compound	symmetry	case	method	remark	result
Hf3S	I-4	-	SevenNet-l3i5 (machine-learned potential)	doubtful	average volume per atom 19.1 Å3/atom
BiZr	P2_13	neutral nitrogen interstitial (N_i), 32-atom simulation cell	DFT (PBEsol)	-	density of states within about 0.4 eV of the Fermi energy 0.484 states/eV per atom
Cu3Au2	P4/m	substitutional platinum impurity at the gold site (Pt_Au), 1-in-12 replacement	DFT (PBEsol)	-	substitution energy -0.36 eV
As3SeS2Cl3	R3	-	r2SCAN+D3(BJ)	-	formation energy -0.43 eV/atom